harmonic transition-state theory on RPBE//rev-vdW-DF2 predicts that the elementary step Ru(OH)* + * → Ru* + OH* on Ru(0001) has a base-10 logarithm of the forward reaction rate constant in s⁻¹ at 200 °C of 1.3, a base-10 logarithm of the forward reaction rate constant in s⁻¹ at 300 °C of 3.2, a base-10 logarithm of the forward reaction rate constant in s⁻¹ at 400 °C of 4.5 and a log10 of the reverse rate coefficient in s⁻¹ per surface site at 300 °C, for unit coverages of the reacting species of 10.1.
harmonic transition-state theory on r2SCAN+rVV10//rev-vdW-DF2 predicts that the reaction Cu(hfac)* → Cu(CF3C(O)CC(CF3)O)* + H* on Cu(111) (hfac: hexafluoroacetylacetonate) (remark: the same calculation in rev-vdW-DF2 missed its lab check on barriers) has a base-10 logarithm of the forward reaction rate constant in s⁻¹ at 200 °C of -9.5, a base-10 logarithm of the forward reaction rate constant in s⁻¹ at 300 °C of -5.5, a base-10 logarithm of the forward reaction rate constant in s⁻¹ at 400 °C of -2.6 and a log10 of the reverse rate coefficient in s⁻¹ per surface site at 300 °C, for unit coverages of the reacting species of -1.8.
harmonic transition-state theory on optB88-vdW//rev-vdW-DF2 predicts that the reaction WCl6* + B* → WCl5* + BCl* on W(110) (remark: the same calculation in rev-vdW-DF2 missed its lab check on barriers; only an estimate, as no saddle converged; further bonds break past the saddle) has a base-10 logarithm of the per-site forward rate constant in s⁻¹ at 200 °C and unit coverages of 6.1, a base-10 logarithm of the per-site forward rate constant in s⁻¹ at 300 °C and unit coverages of 7.3, a base-10 logarithm of the per-site forward rate constant in s⁻¹ at 400 °C and unit coverages of 8.1 and a log10 of the reverse rate coefficient in s⁻¹ per surface site at 300 °C, for unit coverages of the reacting species of -20.9.
harmonic transition-state theory on rev-vdW-DF2 predicts that C<sub>2</sub>H<sub>5</sub>(a) → C<sub>2</sub>H<sub>4</sub>(a) + H(a) on the Si-terminated (10-12) face of NbSi<sub>2</sub> (remark: this method missed its lab check on barriers; the barrier may be too low, as DFT didn't follow the whole path) has a base-10 logarithm of the forward reaction rate constant in s⁻¹ at 200 °C of -1.1, a base-10 logarithm of the forward reaction rate constant in s⁻¹ at 300 °C of 1.3, a base-10 logarithm of the forward reaction rate constant in s⁻¹ at 400 °C of 3.0 and a log10 of the reverse rate coefficient in s⁻¹ per surface site at 300 °C, for unit coverages of the reacting species of 3.1.